Calculated properties

- orthorhombic Lu<sub>6</sub>Ni<sub>2</sub>Sn (Immm, orthorhombic): DFT (PBE) magnetization M 0.00 Bohr magnetons per atom
- cubic ZrAuGa (F-43m, cubic): DFT (r2SCAN) magnetization M 0.00 Bohr magnetons per atom
- orthorhombic Hf<sub>3</sub>AlN (Cmcm, orthorhombic): DFT (r2SCAN) magnetization M 0.00 Bohr magnetons per atom
- TlCrS2 (R-3m): r2SCAN+rVV10 (remark: the magnetic order is undecided) magnetization M 0.75 Bohr magnetons per atom; vs experiment: TlCrS2 (phase not stated): saturation moment per atom = 0.497 μB (powder, 3 K)
- orthorhombic Cs<sub>2</sub>PtTe<sub>2</sub> (Immm, orthorhombic): DFT (r2SCAN) magnetization M 0.00 Bohr magnetons per atom
- NaCo4S5 (No. 187): DFT (r2SCAN) magnetization M 0.00 Bohr magnetons per atom
- RbKGa3 (I4/mmm): DFT (r2SCAN) magnetization M 0.00 Bohr magnetons per atom
- orthorhombic Y<sub>2</sub>B<sub>3</sub>C<sub>2</sub> (Cmmm, orthorhombic): DFT (PBE) magnetization M 0.00 Bohr magnetons per atom
- tetragonal KAuF<sub>2</sub> (I4<sub>1</sub>/amd, tetragonal): DFT (r2SCAN) magnetization M 0.00 Bohr magnetons per atom
- cubic Cs<sub>2</sub>CaFe(CN)<sub>6</sub> (Fm-3m, cubic): DFT (r2SCAN) magnetization M 0.00 Bohr magnetons per atom
- NiHf2Te2 (P-3m1): r2SCAN+rVV10 magnetization M 0.00 Bohr magnetons per atom
- tetragonal Tl<sub>2</sub>MgO<sub>4</sub> (P4<sub>1</sub>22, tetragonal): hybrid DFT (HSE06) magnetization M 0.00 Bohr magnetons per atom
- tetragonal SrCuAl<sub>2</sub>Si (I4mm, tetragonal): DFT (PBE) magnetization M 0.00 Bohr magnetons per atom
- Rb2OsTaO6 (Imma): DFT (r2SCAN) magnetization M 0.00 Bohr magnetons per atom
- monoclinic PtGa<sub>2</sub>I<sub>8</sub> (C2/m, monoclinic): rev-vdW-DF2 magnetization M 0.00 Bohr magnetons per atom
- monoclinic KCO<sub>2</sub>F (P2<sub>1</sub>/m, monoclinic): PBE0 magnetization M 0.00 Bohr magnetons per atom